r2SCAN molecular dynamics gives one impact of a neutral 25 eV F atom on bare Mo(110) slab (perpendicular incidence, nominal impact point 0.1 Å from the topmost Mo, incidence axis 0.10 Å from Mo in the top layer and 1.47 Å from Mo 2.1 Å below that layer, T_s = 0 K, depth zero at the host's topmost atom and increasing into the bulk) (remark: one trajectory, not a mean) a distance from the projectile to its nearest atom (at 0.5 fs) of 3.06 Å, a distance from the projectile to its nearest atom (at 4.3 fs) of 2.43 Å, a distance from the projectile to its nearest atom (at 7.9 fs) of 1.79 Å, a distance from the projectile to its nearest atom (at 12.8 fs) of 1.16 Å, a distance from the projectile to its nearest atom (at 19.7 fs) of 2.07 Å and a distance from the projectile to its nearest atom (at 24.8 fs) of 2.95 Å. r2SCAN molecular dynamics predicts that one impact of a neutral 8 eV He atom on bare W(100) (incident along the normal, on a line that passes 1.46 Å from W at the top and 1.59 Å from W at the top, slab at 0 K, depths below the host's highest atom, negative above it) (remark: one trajectory, not a mean) has a distance from the projectile to its nearest atom (at 0.7 fs) of 3.49 Å, a distance from the projectile to its nearest atom (at 4 fs) of 2.91 Å, a distance from the projectile to its nearest atom (at 7.4 fs) of 2.38 Å, a distance from the projectile to its nearest atom (at 10.9 fs) of 1.91 Å, a distance from the projectile to its nearest atom (at 14.9 fs) of 1.59 Å and a distance from the projectile to its nearest atom (at 20.5 fs) of 1.64 Å. r2SCAN molecular dynamics predicts that one impact of a neutral 25 eV Ar atom on amorphous SiO₂ (1.4 free OH nm⁻²) (incident along the normal, aimed at a point 0.1 Å from the middle of the widest gap between the top atoms, on a line that passes 0.78 Å from O 3.4 Å below the top and 1.48 Å from Si 3.7 Å below the top, slab at 0 K, depths below the host's highest atom, negative above it) (remark: one trajectory, not a mean; a learned potential made the glass) has a distance from the projectile to its nearest atom (at 1.2 fs) of 3.34 Å, a distance from the projectile to its nearest atom (at 7.1 fs) of 2.96 Å, a distance from the projectile to its nearest atom (at 13 fs) of 2.69 Å, a distance from the projectile to its nearest atom (at 19.1 fs) of 2.17 Å, a distance from the projectile to its nearest atom (at 25.6 fs) of 1.77 Å and a distance from the projectile to its nearest atom (at 27.1 fs) of 1.76 Å. r2SCAN molecular dynamics predicts that one impact of a neutral 5 eV O atom on bare monoclinic HfO2(-111) (incident along the normal, aimed at a point 0.1 Å from the highest Hf atom, on a line that passes 1.69 Å from O at the top and 0.10 Å from Hf 0.9 Å below the top, slab at 0 K, depths below the host's highest atom, negative above it) (remark: one trajectory, not a mean) has a distance from the projectile to its nearest atom (at 1.2 fs) of 3.58 Å, a distance from the projectile to its nearest atom (at 9.2 fs) of 3.04 Å, a distance from the projectile to its nearest atom (at 17.1 fs) of 2.54 Å, a distance from the projectile to its nearest atom (at 24.7 fs) of 2.10 Å, a distance from the projectile to its nearest atom (at 34.5 fs) of 1.53 Å and a distance from the projectile to its nearest atom (at 45.4 fs) of 1.51 Å. r2SCAN molecular dynamics predicts that one impact of a neutral 50 eV Ar atom on bare Cu(111) slab (perpendicular incidence, nominal impact point 0.1 Å from the topmost Cu, incidence axis 0.10 Å from Cu in the top layer and 1.36 Å from Cu 2.1 Å below that layer, T_s = 0 K, depth zero at the host's topmost atom and increasing into the bulk) (remark: one trajectory, not a mean) has a distance from the projectile to its nearest atom (at 0.8 fs) of 3.97 Å, a distance from the projectile to its nearest atom (at 5 fs) of 3.32 Å, a distance from the projectile to its nearest atom (at 9.2 fs) of 2.67 Å, a distance from the projectile to its nearest atom (at 13.4 fs) of 2.03 Å, a distance from the projectile to its nearest atom (at 17.8 fs) of 1.41 Å and a distance from the projectile to its nearest atom (at 20.9 fs) of 1.23 Å. r2SCAN molecular dynamics gives one impact of a neutral 25 eV Ar atom on bare Si0.5Ge0.5(100), with buckled dimers (p(2×2)) (incident along the normal, aimed at a point 0.1 Å from the middle of the widest gap between the top atoms, on a line that passes 0.51 Å from Ge 2.9 Å below the top and 1.52 Å from Ge 4.3 Å below the top, slab at 0 K, depths below the host's highest atom, negative above it) (remark: one trajectory, not a mean) a distance from the projectile to its nearest atom (at 1.2 fs) of 3.89 Å, a distance from the projectile to its nearest atom (at 7.1 fs) of 3.56 Å, a distance from the projectile to its nearest atom (at 13 fs) of 3.04 Å, a distance from the projectile to its nearest atom (at 19 fs) of 2.60 Å, a distance from the projectile to its nearest atom (at 25.2 fs) of 2.26 Å and a distance from the projectile to its nearest atom (at 32.2 fs) of 1.92 Å. r2SCAN molecular dynamics gives one impact of a neutral 35 eV Ar atom on bare silicon (100) with p(2×2) dimer buckling (incidence: normal, impact parameters: 1.79 Å (first-layer Si) and 0.84 Å (Si, 1.4 Å deep), slab temperature: 0 K, depth origin: topmost host atom, positive downward) (remark: one trajectory, not a mean) a distance from the projectile to its nearest atom (at 31.9 fs) of 1.62 Å, a distance from the projectile to its nearest atom (at 33.2 fs) of 1.64 Å, a distance from the projectile to its nearest atom (at 81.6 fs) of 2.42 Å, a distance from the projectile to its nearest atom (at 210.7 fs) of 3.03 Å, a distance from the projectile to its nearest atom (at 303.7 fs) of 3.58 Å and a distance from the projectile to its nearest atom (at 387.7 fs) of 4.18 Å. r2SCAN molecular dynamics predicts that one impact of a neutral 6.8 eV Xe atom on bare Pt(111) slab (incident angle 45° (0° = normal), undeflected path 1.59 Å from one Pt and 1.69 Å from a second, both in the top layer, sample at 0 K, depths referenced to the topmost host atom, negative outward) (remark: one trajectory, not a mean) has a distance from the projectile to its nearest atom (at 1.3 fs) of 4.44 Å, a distance from the projectile to its nearest atom (at 24 fs) of 3.89 Å, a distance from the projectile to its nearest atom (at 44.4 fs) of 3.45 Å, a distance from the projectile to its nearest atom (at 64.9 fs) of 3.09 Å, a distance from the projectile to its nearest atom (at 85.8 fs) of 2.65 Å and a distance from the projectile to its nearest atom (at 108.6 fs) of 2.27 Å. r2SCAN molecular dynamics predicts that one impact of a neutral 5 eV Ar atom on graphite(0001) (incident at 60° from the normal, on a line that passes 1.79 Å from C at the top and 1.37 Å from C at the top, slab at 0 K, depths below the host's highest atom, negative above it) (remark: one trajectory, not a mean) has a distance from the projectile to its nearest atom (at 72.8 fs) of 2.58 Å, a distance from the projectile to its nearest atom (at 88.4 fs) of 2.83 Å, a distance from the projectile to its nearest atom (at 119.6 fs) of 3.18 Å, a distance from the projectile to its nearest atom (at 135.2 fs) of 3.37 Å, a distance from the projectile to its nearest atom (at 150.7 fs) of 3.54 Å and a distance from the projectile to its nearest atom (at 181.9 fs) of 3.83 Å. r2SCAN molecular dynamics predicts that one impact of a neutral 15 eV Ar atom on monolayer of MoS2 (incident along the normal, aimed at a point 0.1 Å from the highest atom, which is S, on a line that passes 0.10 Å from S at the top and 1.73 Å from Mo 1.6 Å below the top, slab at 0 K, depths below the host's highest atom, negative above it) (remark: one trajectory, not a mean) has a distance from the projectile to its nearest atom (at 1.3 fs) of 3.74 Å, a distance from the projectile to its nearest atom (at 8.9 fs) of 3.09 Å, a distance from the projectile to its nearest atom (at 16.7 fs) of 2.46 Å, a distance from the projectile to its nearest atom (at 25.1 fs) of 1.91 Å, a distance from the projectile to its nearest atom (at 29.4 fs) of 1.80 Å and a distance from the projectile to its nearest atom (at 56.8 fs) of 2.61 Å.